Relaxed structures from a DFT study of Nb (Im-3m); in shear on (110) along [1-10]

They can include metastable forms, forms that only their symmetry keeps from distorting, and reference structures, such as a clean host or a free molecule. Many lattices were held, and may come from another functional.

The crystal (Nb), relaxed in r2SCAN with its shear strain held at 1.4% and its other strains free:
{"group": "Immm", "cell": {"a": 3.28, "b": 3.304, "c": 3.326}, "sites": [["Nb", "2a", 0, 0, 0]]}

The crystal (Nb), relaxed in r2SCAN with its shear strain held at 3.5% and its other strains free:
{"group": "C2/m", "cell": {"a": 4.647, "b": 3.309, "c": 3.244, "beta": 133.71}, "sites": [["Nb", "2a", 0, 0, 0]]}

The crystal (Nb), relaxed in r2SCAN with its shear strain held at 7% and its other strains free:
{"group": "C2/m", "cell": {"a": 4.54, "b": 3.332, "c": 3.183, "beta": 131.43}, "sites": [["Nb", "2a", 0, 0, 0]]}

The crystal (Nb), relaxed in r2SCAN with its shear strain held at 10.5% and its other strains free:
{"group": "C2/m", "cell": {"a": 4.544, "b": 3.342, "c": 3.128, "beta": 130.39}, "sites": [["Nb", "2a", 0, 0, 0]]}

The crystal (Nb), relaxed in r2SCAN with its shear strain held at 14% and its other strains free:
{"group": "C2/m", "cell": {"a": 4.523, "b": 3.349, "c": 3.08, "beta": 128.9}, "sites": [["Nb", "2a", 0, 0, 0]]}

The crystal (Nb), relaxed in r2SCAN with its shear strain held at 17.5% and its other strains free:
{"group": "C2/m", "cell": {"a": 4.48, "b": 3.352, "c": 3.041, "beta": 127.04}, "sites": [["Nb", "2a", 0, 0, 0]]}

The crystal (Nb), relaxed in r2SCAN with its shear strain held at 24.5% and its other strains free:
{"group": "C2/m", "cell": {"a": 4.388, "b": 3.34, "c": 2.983, "beta": 122.94}, "sites": [["Nb", "2a", 0, 0, 0]]}

The crystal (Nb), relaxed in r2SCAN with its shear strain held at 22.75% and its other strains free:
{"group": "C2/m", "cell": {"a": 4.405, "b": 3.342, "c": 2.998, "beta": 123.88}, "sites": [["Nb", "2a", 0, 0, 0]]}

The crystal (Nb), relaxed in r2SCAN with its shear strain held at 21% and its other strains free:
{"group": "C2/m", "cell": {"a": 4.436, "b": 3.349, "c": 3.007, "beta": 125.06}, "sites": [["Nb", "2a", 0, 0, 0]]}

The crystal (Nb), relaxed in r2SCAN with its shear strain held at 19.25% and its other strains free:
{"group": "C2/m", "cell": {"a": 4.462, "b": 3.352, "c": 3.022, "beta": 126.12}, "sites": [["Nb", "2a", 0, 0, 0]]}

The crystal (Nb), relaxed in PBEsol with its shear strain held at 1.4% and its other strains free:
{"group": "Immm", "cell": {"a": 3.249, "b": 3.273, "c": 3.295}, "sites": [["Nb", "2a", 0, 0, 0]]}

The crystal (Nb), relaxed in PBEsol with its shear strain held at 3.5% and its other strains free:
{"group": "C2/m", "cell": {"a": 4.614, "b": 3.278, "c": 3.213, "beta": 133.85}, "sites": [["Nb", "2a", 0, 0, 0]]}

The crystal (Nb), relaxed in PBEsol with its shear strain held at 7% and its other strains free:
{"group": "C2/m", "cell": {"a": 4.542, "b": 3.297, "c": 3.153, "beta": 131.98}, "sites": [["Nb", "2a", 0, 0, 0]]}

The crystal (Nb), relaxed in PBEsol with its shear strain held at 10.5% and its other strains free:
{"group": "C2/m", "cell": {"a": 4.522, "b": 3.304, "c": 3.1, "beta": 130.61}, "sites": [["Nb", "2a", 0, 0, 0]]}

The crystal (Nb), relaxed in PBEsol with its shear strain held at 14% and its other strains free:
{"group": "C2/m", "cell": {"a": 4.494, "b": 3.31, "c": 3.054, "beta": 129.04}, "sites": [["Nb", "2a", 0, 0, 0]]}

The crystal (Nb), relaxed in PBEsol with its shear strain held at 17.5% and its other strains free:
{"group": "C2/m", "cell": {"a": 4.451, "b": 3.314, "c": 3.013, "beta": 127.17}, "sites": [["Nb", "2a", 0, 0, 0]]}

The crystal (Nb), relaxed in PBEsol with its shear strain held at 21% and its other strains free:
{"group": "C2/m", "cell": {"a": 4.397, "b": 3.309, "c": 2.984, "beta": 125.04}, "sites": [["Nb", "2a", 0, 0, 0]]}

The crystal (Nb), relaxed in PBEsol with its shear strain held at 24.5% and its other strains free:
{"group": "C2/m", "cell": {"a": 4.362, "b": 3.302, "c": 2.954, "beta": 123.12}, "sites": [["Nb", "2a", 0, 0, 0]]}

The crystal (Nb), relaxed in PBEsol with its shear strain held at 22.75% and its other strains free:
{"group": "C2/m", "cell": {"a": 4.376, "b": 3.303, "c": 2.971, "beta": 124.0}, "sites": [["Nb", "2a", 0, 0, 0]]}

The crystal (Nb), relaxed in PBEsol with its shear strain held at 20.02% and its other strains free:
{"group": "C2/m", "cell": {"a": 4.416, "b": 3.31, "c": 2.991, "beta": 125.68}, "sites": [["Nb", "2a", 0, 0, 0]]}

The crystal (Nb), relaxed in RPBE with its shear strain held at 1.4% and its other strains free:
{"group": "Immm", "cell": {"a": 3.306, "b": 3.33, "c": 3.352}, "sites": [["Nb", "2a", 0, 0, 0]]}

The crystal (Nb), relaxed in RPBE with its shear strain held at 3.5% and its other strains free:
{"group": "C2/m", "cell": {"a": 4.697, "b": 3.335, "c": 3.269, "beta": 133.88}, "sites": [["Nb", "2a", 0, 0, 0]]}

The crystal (Nb), relaxed in RPBE with its shear strain held at 7% and its other strains free:
{"group": "C2/m", "cell": {"a": 4.627, "b": 3.353, "c": 3.208, "beta": 132.05}, "sites": [["Nb", "2a", 0, 0, 0]]}

The crystal (Nb), relaxed in RPBE with its shear strain held at 10.5% and its other strains free:
{"group": "C2/m", "cell": {"a": 4.61, "b": 3.364, "c": 3.152, "beta": 130.76}, "sites": [["Nb", "2a", 0, 0, 0]]}

The crystal (Nb), relaxed in RPBE with its shear strain held at 14% and its other strains free:
{"group": "C2/m", "cell": {"a": 4.593, "b": 3.37, "c": 3.103, "beta": 129.33}, "sites": [["Nb", "2a", 0, 0, 0]]}

The crystal (Nb), relaxed in RPBE with its shear strain held at 17.5% and its other strains free:
{"group": "C2/m", "cell": {"a": 4.556, "b": 3.373, "c": 3.061, "beta": 127.55}, "sites": [["Nb", "2a", 0, 0, 0]]}

The crystal (Nb), relaxed in RPBE with its shear strain held at 24.5% and its other strains free:
{"group": "C2/m", "cell": {"a": 4.459, "b": 3.358, "c": 3.004, "beta": 123.38}, "sites": [["Nb", "2a", 0, 0, 0]]}

The crystal (Nb), relaxed in RPBE with its shear strain held at 22.75% and its other strains free:
{"group": "C2/m", "cell": {"a": 4.484, "b": 3.365, "c": 3.015, "beta": 124.47}, "sites": [["Nb", "2a", 0, 0, 0]]}

The crystal (Nb), relaxed in RPBE with its shear strain held at 21% and its other strains free:
{"group": "C2/m", "cell": {"a": 4.509, "b": 3.369, "c": 3.028, "beta": 125.54}, "sites": [["Nb", "2a", 0, 0, 0]]}
